{"formula": "NbMoS2Se2", "sg": "P-6m2", "case": "neutral S-on-Se antisite, 24-atom cell, from the pure elements", "xc": "rev-vdW-DF2", "defect formation energy [eV]": -0.46}
{"formula": "cubic aluminum arsenide (001) surface", "sg": "Pa-3, no. 205", "case": "10.4 Å film", "experimental value": "bulk AlAs (F-43m): smallest direct gap 2.9 eV (300 K)", "xc": "HSE06@PBE", "calculated smallest direct gap [eV]": 2.146}
{"formula": "palladium", "case": "(001) surface slab, about 10 Å thick, with Co for the outermost Pd", "xc": "DFT (LDA)", "density of states within about 0.2 eV of the Fermi level [states/eV per atom]": 1.452, "spin polarisation near the Fermi level [%]": -74.10, "largest spin moment on one atom [μB]": 2.051}
{"formula": "trigonal ordered CdSe0.5Te0.5", "sg": "P3m1, no. 156", "case": "P incorporated on the Te sublattice, 1 in 9", "xc": "DFT (LDA)", "substitution energy [eV]": 1.33}